| compound | space group | functional | remark | result |
|---|---|---|---|---|
| In3Y4Fe2 | P2/m | DFT (LDA) | - | net magnetization 0.29 μB/atom |
| HfSiSe | P4/nmm | rVV10 | doubtful: it relaxed to a cell whose proportions differ from the given one's by over 8% | calculated E_gap 0.00 eV |
| InGaBi2 | P3m1 | DFT-PBEsol | - | softest optical mode frequency at q = 0 (negative if unstable) 20.32 1/cm |
| SnH3BCl5NSi | P2_1/m | MACE-MPA-0+D3(BJ) (machine-learned potential) | - | bulk modulus B_0 9 GPa |